| crystal | system | functional | remark | result |
|---|---|---|---|---|
| gas-phase dissociative electron attachment e⁻ + SbMe2(SMe) → SbMe(SMe) + CH3⁻ | - | CCSD(T)//ωB97X-D3(BJ) | not checked against measurements | thermochemical threshold energy at 0 K 2.35 eV |
| rutile TiO2 | (110) film at -0.5% biaxial strain, space group Imma, the ideal rutile cell's axes a ≤ b, single domain at 0 K and fixed strain | PBEsol | the same calculation in r2SCAN+rVV10 missed its lab check; its symmetry isn't settled; undoped rutile TiO2 comes out much too soft | mean static permittivity 290; static permittivity normal to the film 234; static permittivity along a 207; static permittivity along b 207; static permittivity along c 455 |